Crystal & Symmetry & System & Method & Theoretical bandgap energy [eV] \\
\hline
BiInO$_4$ & No. 65 & - & HSE06 & 0.94 \\
Ga$_2$GeO$_4$(OH)$_2$ & No. 33 & - & HSE06 & 4.86 \\
Pb4Zr3TiO12 & Pm & start: r²SCAN & GW (G0W0@r2SCAN) & 4.27 \\
Sr$_3$Ge$_2$O$_7$ & No. 139 & - & HSE06 & 3.48 \\
YSb$_3$Te$_6$ & No. 160 & - & r2SCAN & 0.70 \\
ordered ScSb$_{0.5}$P$_{0.5}$ & No. 194 & - & r2SCAN & 0.00 \\
In$_5$As$_3$S$_3$ & No. 8 & - & r2SCAN & 1.10 \\
Lu$_2$Be$_2$SiO$_7$ & No. 113 & - & HSE06 & 6.81 \\